DFT results

Crystal; Symmetry; System; Method; Remark; Result
TiNbAl2; Amm2; -; GGA-PBEsol; -; D(E) averaged from about 0.4 eV below to about 0.4 eV above EF 0.674 states/eV per atom
Ba2LaNbO6; C2/m; -1% biaxial strain in the (100) plane; GGA-PBEsol; doubtful; hole eff. mass (directional harmonic avg.) 1.786 m₀
titanium orthosilicate; P6_3mc; -; rSCAN; doubtful; hole eff. mass (directional harmonic avg.) 1.808 m₀
GaAlC; F-43m; -; GGA-PBEsol; -; cell volume per atom 13.5 Å³ per atom
Ti2AgAl5; P2; -; GGA-PBEsol; -; "theoretical density 4.358 g/cm^3; nearest-neighbor distance averaged over all atoms 2.746 Å; unit-cell edge length a 4.924 Å; length of lattice vector b 5.582 Å; c 4.940 Å; conventional-cell β 108.2 degrees"
Rb2BaMgP2O8; P-3m1; -; SevenNet-0+D3(BJ) (machine-learned potential); -; enthalpy of formation -2.64 eV per atom
ilmenite magnesium metastannate; -; -; GGA-PBEsol; -; hole eff. mass (directional harmonic avg.) 1.803 m₀
aluminum tantalate; P-4m2; -; GGA-PBE; without LO-TO splitting; highest Γ-point phonon frequency 748 cm⁻¹